An O atom (bonded to 1 In, 1 Ga and 2 Zn; 3.06 Å from the defect) at interstitial H (charge +1; as a hydroxyl; nearest metals In at 2.6 Å, Zn at 2.6 Å, In at 2.6 Å, Ga at 2.7 Å and Zn at 2.9 Å) in InGaZnO$_{4}$ quenched into the amorphous state at 3 K ps⁻¹ was studied in HSE06 on r²SCAN geometries (remark: such values missed their lab check; a learned potential made the glass; includes a lasting rearrangement of the glass), where its oxygen-17 quadrupolar coupling C_Q equals 3.19 MHz.